DFT results

At the DFT-r2SCAN level, Ga at the Mg position complexed with Na at the Mg position (GaMg–NaMg) in MgO [Fm-3m] (charge state 0) (remark: such values missed their lab check, which had only other elements) shows an initial-state contribution to the Mg 2p XPS binding-energy shift from the pristine crystal, averaged over 3 atoms 3.9 Å from the defect centre of -0.10 eV and an initial-state ΔBE(Mg 2p) vs. defect-free crystal (single atom at r = 4.4 Å from defect center) of -0.08 eV.